Simulation summary

HISS+SOC run on LaAuIn₅ (space group P4/mmm) finished: density of states within about 0.2 eV of the Fermi level = 0.311 states/eV per atom
EAM (force field) run on Co₄PtNi (space group P6/mmm), 9 GPa finished: volume = 11.0 Å³ per atom
vdW-DF2 run on KSrSb (space group F-43m) finished: volume = 45.0 Å³ per atom
DFT-r2SCAN run on Ca₂BiSbO₆ (space group R3) finished: mean electron mass = 0.67 electron masses
PBEsol+D4 run on RbMgH₂F (space group P4/mmm), under uniaxial strain of +2.25% in the [110] direction, other dimensions fixed finished: energy relative to the unstrained cell = 1.857 meV/atom, uniaxial stress, positive in tension = 1.933 GPa
r2SCAN+D3(BJ)+SOC run on Cu₂Hg₂Sc₂TeS₅ (space group P1) finished: energy of formation = -0.93 eV per atom
DFT-r2SCAN run on CsK2As (space group Fm-3m) finished: lowest optical phonon at the zone centre (negative if imaginary) = 58.38 cm⁻¹
GW (G0W0 from r2SCAN) run on Cd3Hg2Se5 (space group R3m) finished: theoretical smallest direct gap = 0.529 eV